CHCHC(O)CHCHCCH adsorbed on Mo(110)
functional: rev-vdW-DF2
shortest bond from adsorbate C to surface Mo: 2.15 Å
shortest bond from adsorbate O to surface Mo: 2.09 Å
longest C-C bond length within the adsorbate: 1.49 Å
C-O bond length within the adsorbate: 1.38 Å